First-principles data

When Si-site Pd at a full 60° dislocation in Si (Fd-3m, cubic) (Burgers vector 1/2⟨110⟩, line along ⟨110⟩, glide plane (111), core structure: glide set, with a 5/7 ring and its core atoms paired along the line, one defect per 15.4 Å of line) is calculated with DFT-r2SCAN, the d_min(Pd–X) in bulk, X = any neighboring atom, charge state 0 is 2.34 Å, the q_Löwdin(Pd), bulk, defect charge 0 is 0.38 e and the relaxation volume Ω_rel in the bulk for charge state 0 is -2.1 Å^3.